1. calcium gallium selenide (Ca2GaSe4) (space group P2_1/c, no. 14): r2SCAN+rVV10 bulk elastic modulus 31 GPa
2. lanthanum aluminum oxide (La3AlO6) (space group R-3, no. 148): DFT (r2SCAN) mean atomic volume 15.3 Å^3/atom
3. lutetium aluminum tungsten oxide (Lu17Al6WO36) (space group P1, no. 1): PBE0 E_form -3.43 eV/atom
4. nickel indium silicide (Ni6InSi) (space group P4/mmm, no. 123), (001) slab: DFT (r2SCAN) surface energy σ 1.71 J/m²